First-principles data

PBEsol predicts that CsCaBr3 (space group P63/mmc, #194) has a ρ of 3.771 g/cc, a nearest-neighbor distance averaged over all atoms of 3.056 Å, a lattice parameter a of 7.710 Å, a c of 7.060 Å and an average nearest-neighbor distance at the 6-coordinate Ca site of 2.856 Å. In the lab, CsCaBr3 (Pm-3m) shows a density of 3.72 g/cm³ (Eu2+-doped).